BaPb3S4O12 (Pm)
functional: GGA-PBEsol
heat of formation: -1.59 eV per atom

Mo3Se2Te6W (Pm), nanosheet, 1L
functional: PBE+D3(BJ)
heat of formation: -0.21 eV per atom

BIn4P5 (Cm)
functional: SevenNet-0 (machine-learned potential)
heat of formation: -0.08 eV per atom

Cd4Mg4S4Se3Te (Imm2)
functional: PET-OMAD-S (machine-learned potential)
heat of formation: -0.90 eV per atom

HfN2SZr (Cm)
functional: GGA-PBEsol
heat of formation: -1.76 eV per atom

Ga2Al3Sb5 (Cm)
functional: vdW-DF-cx
remark: doubtful: it includes the strain energy of another functional's geometry
heat of formation: -0.11 eV per atom

CaClF (P63/mmc)
functional: r2SCAN meta-GGA
remark: doubtful: it includes the strain energy of another functional's geometry
heat of formation: -3.44 eV per atom

CuPt-ordered GaInSb2
functional: r²SCAN+D4
remark: doubtful: it includes the strain energy of another functional's geometry
heat of formation: -0.19 eV per atom

S6TiZr (Pm)
functional: PBE+D3(BJ)
heat of formation: -1.26 eV per atom

CsHgSbSe3 (Cmc21)
functional: DFT-LDA
heat of formation: -0.54 eV per atom

GeI2LaY (R3m)
functional: PET-OMAD-S+D3(BJ) (machine-learned potential)
heat of formation: -1.42 eV per atom

CuRu2Sc3 (P-3m1)
functional: r2SCAN meta-GGA
remark: doubtful: it includes the strain energy of another functional's geometry
heat of formation: -0.53 eV per atom

AlGaO6Ti2 (R3)
functional: GGA-PBEsol
heat of formation: -2.62 eV per atom

Al2N7Sc4Y (Cm)
functional: SevenNet-0 (machine-learned potential)
heat of formation: -1.63 eV per atom

AlN6Sc3Y2 (C2/m)
functional: r2SCAN meta-GGA
heat of formation: -1.85 eV per atom

InKSe2 (I-42d)
functional: r2SCAN meta-GGA
remark: doubtful: it includes the strain energy of another functional's geometry
heat of formation: -1.07 eV per atom